hexagonal AlLu<sub>2</sub> (P6<sub>3</sub>/mmc), element: Al by r2SCAN+rVV10 => field gradient Vzz at Al 0.58 10²¹ V/m², asymmetry η of the gradient at Al 0.00, quadrupole coupling of ²⁷Al 2.05 MHz, frequency of ²⁷Al's highest NQR line 0.61 MHz
BaP2O5F2 (C2) by DFT (LDA) => net magnetic moment 0.00 μB/atom
LaBiS2I2 (Pmm2) by r2SCAN+D4 (remark: or more) => electron mass in the heaviest direction 50 mₑ
monoclinic GeInN<sub>2</sub>Sr<sub>3</sub> (P2<sub>1</sub>/m) by r2SCAN+rVV10 => density 4.82 g/cm³, energy above competing phases 36 meV/atom, cohesive energy 3.93 eV/atom, states at Fermi level 0.29 per eV per atom
KTiIO6 (P312) by r2SCAN+rVV10 => calculated band gap 2.58 eV
orthorhombic PbSiTe<sub>3</sub> (Cmc2<sub>1</sub>) by r2SCAN+rVV10 => density 5.74 g/cm³, energy above competing phases 104 meV/atom, cohesive energy 3.23 eV/atom
SrCaIBr3 (P21/c) by DFT-r2SCAN => electronic permittivity 3.47
rhombohedral F<sub>6</sub>LiNi (R-3) by r2SCAN+U => volume 10.4 Å³/atom
rhombohedral Pt<sub>2</sub>Se<sub>3</sub>Tl (R-3m) by r2SCAN+rVV10 => formation energy -0.48 eV/atom
rock-salt NbC (Fm-3m), wavelength: 633, thickness: 10 by DFT-PBEsol => least plasma energy over polarisations 7.58 eV, ratio of the second-greatest to the greatest of the three principal plasma energies 1, reflectance at 633 nm 43 %, plasmonic quality −ε1/ε2 at 633 nm 0.04, lightness L* 70, redness a* 0.00
Rb2KGe3Cl9 (P21/m, No. 11) by DFT-HSE06 => calculated band gap 4.57 eV
HfZr2 (P6/mmm) by DFT-PBEsol => net magnetic moment 0.00 μB/atom